First-principles data

1. A15 AlMo3 (No. 223), Mg substitutional on Al (Mg_Al), 1 in every 8 substituted: rMS-RPBEl density of states within about 0.4 eV of the Fermi level 0.423 states/eV per atom